DFT results

With transition-state theory on HSE06-D3(BJ)//r2SCAN+rVV10, we obtain for the ligand transfer F* + BBr3 → Br* + BFBr2, which hands Br to a top Si atom (originally bonded to 3 O and 1 F) on amorphous SiO$_2$ with 4.1×10¹⁴ F atoms/cm² (surface unit cell of 1.45 nm²) (remark: r2SCAN+rVV10 missed its lab check on barriers; one patch of a glass that a learned potential made; the surface is metastable, as it has a lower form) a log10 r (r in s⁻¹ per free site) from the gas phase at 1 Torr, 150 °C of -12.2, a log10 r (r in s⁻¹ per free site) from the gas phase at 1 Torr, 250 °C of -9.8, a log10 r (r in s⁻¹ per free site) from the gas phase at 1 Torr, 350 °C of -8.1, a log10 of the kinetic constant in s⁻¹ for the adsorbed molecule passing over the barrier at 150 °C of -7.5, a log10 of the kinetic constant in s⁻¹ for the adsorbed molecule passing over the barrier at 250 °C of -3.8 and a log10 of the kinetic constant in s⁻¹ for the adsorbed molecule passing over the barrier at 350 °C of -1.3.
Calculations on a Ga atom (bonded to 5 O at 1.88 to 2.17 Å) in a-InGaO (In:Ga = 1:2) (melt-quench model no. 5, without defects) with HSE06 on r2SCAN geometries (remark: such values missed their lab check; a learned potential made the glass) yield a ⁷¹Ga NMR quadrupolar coupling parameter C_Q of 25.5 MHz.
Calculations on the Ni_6 cluster on a 1T-PtSe$_2$ monolayer with r2SCAN+rVV10 (remark: this method missed its lab check; reactions weren't searched for, so a lower one may exist) yield an energy of the surface-bond-breaking configuration relative to the lowest-energy intact configuration of -5.28 eV.
With optB88-vdW//rev-vdW-DF2, we obtain for Mo((CH3)3CN)2Cl2 adsorbed on Mo(110) precovered with 11.4 O per nm² (1.75 nm² surface supercell) (remark: the same calculation in rev-vdW-DF2 missed its lab check on clean surfaces; the layer rearranges into a higher form than its reference, and a lower one may exist; it may split as it lands; the layer has a lower arrangement that the search missed) a ΔE$_{ads}$ (negative for stable adsorption) of -2.02 eV.
With ωB97M-V/C-PCM//B3LYP-D4, we obtain for NH$_2$O⁻-induced splitting of Ge(OH)$_3$-SiH$_3$ (SiGe model cluster) at its Ge–Si bond under aqueous conditions (3 additional explicit H₂O, etchant at 1 mol L⁻¹, associative reaction path) (remark: this method missed its lab check) a ΔG$_{RC}$ relative to isolated reactants (T = 25 °C) of -26.6 kJ mol⁻¹, a free energy of the Ge–O bond-forming transition state TS1 relative to the isolated reactants at 25 °C of -11.6 kJ mol⁻¹, a ΔG for forming the first intermediate, an adduct, from the separate reactants at 25 °C of -16.3 kJ mol⁻¹, a ΔG(isolated reactants → transition state 2) for cleavage of the Ge–Si bond at 25 °C of 68.4 kJ mol⁻¹, a G(INT2) − G(separated reactants) at 25 °C (bond broken, new group on the center) of 62.5 kJ mol⁻¹ and a free energy of the H-transfer transition state TS3 relative to the isolated reactants at 25 °C of 62.1 kJ mol⁻¹.
Calculations on a top Al atom (originally bonded to 5 F) carrying 2 HCOO (the surface has 2 F fewer) on (11$\bar{2}$0) surface of α-AlF$_3$ (surface unit cell of 1.39 nm²) with r2SCAN+rVV10 yield a Bader charge on Al of 2.65 e, a Q$_{Bader}$(ligands, total) of -1.71 e, an outward displacement of the Al atom of 0.09 Å, a shortest bond distance from the Al atom to the surface of 1.82 Å and a CN of Al to the surface (remaining bonds, excluding ligands) of 4.
With HSE06 on r2SCAN+rVV10 geometries, we obtain for Sn-substituted Pca2₁ ZrO$_2$, 6.25% of cation sites ((111) film, +2% biaxial strain, one Zr$_{30}$Sn$_2$O$_{64}$ SQS) (remark: not checked against measurements) a calculated band gap E$_g$ (counting any defect levels) of 5.35 eV.
Calculations on the W/TiN/W sandwich with bcc (110) leads and ~5 Å of melt-quenched TiN (lowest-energy structure of 3 small-cell samples, stack written from bottom to top, close-packed directions parallel) with PBEsol + Landauer transport (remark: the same calculation in r2SCAN missed its lab check on sharp joins of pure metals; a learned potential made the glass; the film has reacted with the leads) yield a specific resistance of 3.18 fΩ m², a mean electron reflection probability of 73.9 % and a Landauer G/A of 0.2322 ×10¹⁵ S/m².
Calculations on a single oxygen atom on the (0001) face of hafnium with PBEsol yield a shortest interatomic distance to Hf at the equilibrium adsorption site (lowest in energy) of 2.05 Å, an elevation above the unadsorbed surface's outermost atom at the energetically lowest site of 1.07 Å, an adatom spin moment magnitude (Hirshfeld) at the preferred adsorption site of 0.00 μB and an energy cost of moving from the fcc to the hcp hollow of 0.481 eV.
Calculations on an unsupported 6-cation-layer slab model of the rutile (P42/mnm) SnO$_2$ (100) surface (2×1 cell, 3 O replaced by 2 N, done 1 times on each face per 30 Å²) with r2SCAN+rVV10 (remark: not checked against measurements) yield an eff. coordination no., cation layer 1 from the surface, avg. of both faces of 3.9, an eff. coordination no., cation layer 2 from the surface, avg. of both faces of 5.6 and an eff. coordination no., cation layer 3 from the surface, avg. of both faces of 6.0.
With r²SCAN, we obtain for a Zn atom (bonded to 4 O; 2.99 Å from the defect) at an O vacancy holding one H (charge -1; as H on metal; the missing O was bonded to 1 In and 3 Zn; nearest metals In at 1.5 Å, Zn at 1.8 Å, Zn at 1.9 Å, Zn at 2.2 Å and In at 3.3 Å) in a-InZnO (In:Zn = 1:3) (remark: such values missed their lab check; a learned potential made the glass; it may ionize in a larger cell; metals trap two of the electrons, and in HSE06 such forms are almost never as stable as charge +1) a C_Q(⁶⁷Zn) of -26.7 MHz and a η (EFG) of 0.80.
With r2SCAN+rVV10, we obtain for Sr-substituted Zn$_{0.67}$Mg$_{0.33}$O in the layered hexagonal phase, kept flat, with Sr at 4.17% cation-site occupancy (cell and ions relaxed to zero stress, single Zn$_{30}$Mg$_{16}$Sr$_2$O$_{48}$ SQS cell) a cell volume divided by the number of cation sites of 22.86 Å3 and a ratio of the c to the a lattice parameter of 1.265.